When copper iodide (CuI) (space group F-43m, no. 216) (shear plane (111), shear direction [1-10], remaining stresses zero) is calculated with DFT (r2SCAN), the shortest Cu–I bond length at peak stress among bonds present in the unstrained crystal is 2.58 angstrom and the maximum Cu–I bond length at peak stress (bonds as defined in the unstrained crystal) is 2.77 angstrom.